First-principles data

1. γ-diindium trisulfide: HSE06 hybrid DFT theoretical direct gap E_g^dir 1.90 eV; vs experiment: In2S3 (β, I41/amd): smallest direct gap = 2.03 eV (300 K, optical)